Relaxed structures from a DFT study of Cu on In's site in InP (F-43m)

They can include metastable forms, forms that only their symmetry keeps from distorting, and reference structures, such as a clean host or a free molecule. Many lattices were held, and may come from another functional. Learned potentials proposed many of the starting structures, and made any amorphous part.

A supercell with the defect (1 Cu, 107 In and 108 P atoms, charge -2), relaxed in r2SCAN:
216
Lattice="0 0 17.7201 0 17.7203 0 -17.7203 0 0" pbc="T T T"
In -11.819 0 0.003
In -5.901 0 0.004
In 0 0 0.004
In -14.766 2.968 0
In -8.86 2.959 0.004
In -2.939 2.975 0.016
In -11.828 5.906 0.001
In -5.885 5.922 0.016
In -8.86 8.86 0.004
In -11.835 11.8 0.015
In -5.89 11.812 0.002
In -14.781 14.746 0.015
In -8.86 14.761 0.004
In -2.952 14.751 0.002
In -17.663 5.979 0.071
In -14.837 8.803 0.071
In -2.878 8.916 0.076
In -0.055 11.74 0.074
P -16.245 1.482 1.478
P -10.339 1.479 1.478
P -4.426 1.481 1.477
P -13.307 4.447 1.488
P -7.379 4.434 1.476
P -1.474 4.456 1.48
P -10.342 7.385 1.478
P -4.404 7.386 1.481
P -13.315 10.335 1.479
P -7.378 10.335 1.479
P -16.245 13.266 1.48
P -10.341 13.286 1.476
P -4.412 13.272 1.49
P -13.294 16.24 1.476
P -7.381 16.241 1.479
P -1.475 16.238 1.478
P -16.391 7.533 1.619
P -1.324 10.187 1.627
In -11.825 2.965 2.947
In -14.842 5.982 2.894
In -2.878 11.739 2.897
In -5.895 14.755 2.948
In -14.773 -0.002 2.954
In -8.86 0 2.954
In -2.947 0.002 2.955
In -5.894 2.967 2.958
In 0 2.981 2.953
In -8.858 5.913 2.954
In -2.881 5.979 3.012
Cu -17.715 8.86 2.952
In -11.841 8.86 2.953
In -5.879 8.861 2.954
In -14.837 11.743 3.011
In -8.862 11.808 2.954
In 0 14.74 2.954
In -11.827 14.755 2.957
P -1.331 7.534 4.28
P -16.391 10.194 4.28
P -13.296 1.482 4.43
P -7.38 1.48 4.427
P -1.475 1.484 4.428
P -10.342 4.435 4.429
P -4.414 4.447 4.421
P -16.247 4.457 4.427
P -13.317 7.387 4.427
P -7.377 7.386 4.429
P -10.344 10.335 4.428
P -4.405 10.335 4.429
P -13.306 13.275 4.421
P -7.379 13.286 4.43
P -1.474 13.266 4.429
P -16.246 16.238 4.429
P -10.34 16.241 4.427
P -4.426 16.239 4.43
In -0.059 5.983 5.833
In -2.879 8.804 5.835
In -14.842 8.919 5.833
In -17.663 11.74 5.835
In -11.82 0.001 5.9
In -5.901 0 5.901
In -0.001 0 5.9
In -14.785 2.973 5.891
In -8.861 2.96 5.9
In -2.951 2.968 5.906
In -11.833 5.924 5.892
In -5.893 5.911 5.906
In -8.861 8.86 5.9
In -11.827 11.811 5.906
In -5.89 11.798 5.893
In -2.938 14.749 5.893
In -14.77 14.754 5.906
In -8.86 14.761 5.901
P -16.245 1.481 7.38
P -10.338 1.479 7.381
P -4.428 1.478 7.381
P -13.296 4.434 7.379
P -7.383 4.433 7.381
P -1.467 4.449 7.367
P -16.249 7.389 7.357
P -10.341 7.384 7.38
P -4.413 7.394 7.368
P -13.308 10.327 7.367
P -7.381 10.336 7.38
P -1.473 10.334 7.36
P -16.254 13.274 7.368
P -10.338 13.288 7.381
P -4.427 13.286 7.38
P -13.293 16.243 7.381
P -7.382 16.242 7.382
P -1.477 16.241 7.38
In -0.006 2.967 8.847
In -14.785 5.924 8.839
In -2.953 5.908 8.847
In -11.828 8.865 8.847
In -5.894 8.856 8.848
In 0 8.861 8.837
In -14.767 11.813 8.847
In -2.937 11.797 8.839
In -17.717 14.754 8.848
In -14.771 0.002 8.854
In -8.86 0.001 8.857
In -2.951 -0.001 8.855
In -11.822 2.962 8.854
In -5.903 2.958 8.856
In -8.862 5.911 8.854
In -8.859 11.81 8.855
In -11.818 14.764 8.856
In -5.9 14.76 8.855
P -13.294 1.479 10.335
P -7.382 1.478 10.337
P -1.475 1.479 10.333
P -16.244 4.435 10.332
P -10.339 4.433 10.335
P -4.428 4.432 10.337
P -13.296 7.383 10.332
P -7.382 7.386 10.334
P -1.476 7.385 10.333
P -16.245 10.336 10.333
P -10.339 10.334 10.334
P -4.425 10.337 10.333
P -13.292 13.289 10.337
P -7.382 13.287 10.336
P -1.477 13.285 10.333
P -16.246 16.242 10.334
P -10.338 16.243 10.337
P -4.428 16.242 10.336
In -11.818 0.003 11.813
In -5.902 -0.001 11.815
In -0.002 0 11.815
In -14.773 2.959 11.812
In -8.862 2.959 11.814
In -2.949 2.957 11.815
In -11.82 5.911 11.812
In -5.903 5.912 11.815
In 0.001 5.913 11.815
In -14.773 8.858 11.815
In -8.86 8.861 11.816
In -2.948 8.862 11.816
In -11.816 11.81 11.814
In -5.901 11.809 11.813
In -0.002 11.808 11.815
In -14.771 14.764 11.814
In -8.858 14.763 11.814
In -2.949 14.761 11.813
P -16.247 1.48 13.293
P -10.337 1.478 13.291
P -4.428 1.478 13.292
P -13.293 4.432 13.291
P -7.382 4.432 13.292
P -1.478 4.434 13.294
P -16.245 7.385 13.297
P -10.34 7.385 13.293
P -4.426 7.382 13.294
P -13.294 10.338 13.293
P -7.379 10.334 13.294
P -1.474 10.335 13.298
P -16.242 13.286 13.293
P -10.337 13.288 13.292
P -4.427 13.287 13.293
P -13.292 16.243 13.291
P -7.382 16.242 13.291
P -1.474 16.239 13.294
In -14.771 0.001 14.77
In -8.859 0 14.768
In -2.95 -0.001 14.771
In -17.717 2.966 14.778
In -11.816 2.956 14.769
In -5.903 2.957 14.773
In -14.768 5.908 14.781
In -8.86 5.911 14.771
In -2.939 5.921 14.787
In -11.826 8.856 14.777
In -5.893 8.864 14.779
In 0.001 8.86 14.794
In -14.781 11.799 14.786
In -8.859 11.81 14.771
In -2.951 11.812 14.783
In -11.817 14.763 14.772
In -5.903 14.763 14.77
In -0.004 14.754 14.778
P -13.292 1.478 16.245
P -7.383 1.477 16.246
P -1.478 1.481 16.247
P -10.338 4.432 16.245
P -4.428 4.433 16.245
P -7.379 7.382 16.248
P -10.34 10.337 16.247
P -13.292 13.288 16.244
P -7.381 13.287 16.247
P -16.243 16.24 16.246
P -10.336 16.243 16.245
P -4.427 16.241 16.247
P -16.254 4.446 16.259
P -13.305 7.394 16.259
P -1.474 7.386 16.268
P -16.245 10.335 16.268
P -4.411 10.324 16.262
P -1.464 13.272 16.261
